Simulation summary

Compound  Space group  Case  Theory  Formation energy [eV]
YSc2InN4  I-4m2  neutral N vacancy (next to 1 In, 3 Sc and 2 Y), 32-atom cell, from the pure elements  PET-OMat-S+D3(BJ) (machine-learned potential)  3.09